Calculated properties

* gaseous Ni(SiHCl2)Cl: PBE0-D3(BJ)//ωB97X-D3(BJ) singlet–triplet energy difference (triplet minus singlet) 17.2 kJ mol⁻¹